DFT results

[GW (G0W0 from r2SCAN)] NiCl2 (P63mc, #186), freestanding sheet, N = 3 layers: theoretical band gap E_g = 5.07 eV; vs expt.: bulk NiCl2 (phase not stated): band gap 4.7 eV (charge-transfer gap)
[r²SCAN] Tl2Cu2GeTe4 (Fmm2), (110) surface, 8.3 Å film: IP = 5.09 eV
[r²SCAN] ZnInPS (R3m, #160), (11-20) face, 4.0 Å thick: IP = 5.93 eV
[r²SCAN] Nb4Cr4CN3 (Amm2, #38): N(E) within ~0.4 eV of E_F = 0.383 states/eV per atom
[PBEsol] rock-salt InN, F_{N} center, F doping level: 12.5%: N(E) within ~0.4 eV of E_F = 0.148 states/eV per atom
[LDA] Mg4In2N (I41/amd), (110) surface, 7.7 Å film (remark: doubtful: it includes the strain energy of another functional's geometry): surface energy = 1.06 J/m²
[LDA] MnGe4Se5 (I4, #79): largest atomic spin magnetic moment = 4.083 μB
[TM] Sr2Zn5Ge3 (Cmm2, #35), Al_{Zn} center (next to 1 Ge and 4 Zn), 1 out of 15: N(E) within ~0.4 eV of E_F = 0.246 states/eV per atom
[PET-OMat-S (machine-learned potential)] Sr4CaZn (P4/mmm): C44 = 10.65 GPa, Poisson's ratio (Hill) = 0.249, longitudinal wave speed c_L in a polycrystal = 3.046 km s⁻¹, transverse acoustic velocity v_T in polycrystalline form = 1.761 km s⁻¹, Debye temperature Θ_D from the average sound velocity = 164.9 K
[HSE06] TaW2Mo (P4mm, #99) (remark: doubtful: it includes the strain energy of another functional's geometry): formation energy from the elements = -0.12 eV/atom
[HSE06] Y2Au2Pb (P42/mnm, #136), (100) face, 4.0 Å thick: N(E) within ~0.4 eV of E_F = 0.512 states/eV per atom
[LDA] HfCoAl5 (P4/mmm, #123), neutral Co_{Al} center (12-fold site), 28-atom supercell: N(E) within ~0.4 eV of E_F = 0.338 states/eV per atom